Compound	Theory	Remark	Upper bound on log10(k∞/cm³ molecule⁻¹ s⁻¹) at 100 °C	Upper bound on log10(k∞/cm³ molecule⁻¹ s⁻¹) at 200 °C	Upper bound on log10(k∞/cm³ molecule⁻¹ s⁻¹) at 300 °C	Upper bound on log10(k∞/cm³ molecule⁻¹ s⁻¹) at 400 °C
the gas-phase protolysis MoH(O)2Br + H2 → MoH2(O)2 + HBr	collision-limit rate theory on CCSD(T)//ωB97X-D3(BJ)	the same calculation in ωB97M-V missed its lab check on rates; no saddle was found, and the real rate may be far lower	-29.4	-25.0	-22.2	-20.1
exchange reaction Ga(C2H5)(CH3)2(g) + Al(CH3)3(g) → Ga(CH3)3(g) + Al(C2H5)(CH3)2(g)	collision-limit rate theory on PW6B95-D3(BJ)//ωB97X-D3(BJ)	not checked against measurements; no saddle was found, and the real rate may be far lower	-10.1	-10.0	-9.9	-9.8
exchange reaction YCl3(g) + Al(N(CH3)2)3(g) → Y(N(CH3)2)Cl2(g) + Al(N(CH3)2)2Cl(g)	collision-limit rate theory on r²SCAN-D4//ωB97X-D3(BJ)	not checked against measurements; no saddle was found, and the real rate may be far lower; the pair may be trapped as a complex	-11.6	-10.9	-10.5	-10.2
exchange reaction Ti(CH3)2F2(g) + Al(CH3)3(g) → Ti(CH3)3F(g) + Al(CH3)2F(g)	collision-limit rate theory on PBE0-D3(BJ)//ωB97X-D3(BJ)	not checked against measurements; no saddle was found, and the real rate may be far lower	-11.9	-11.2	-10.7	-10.4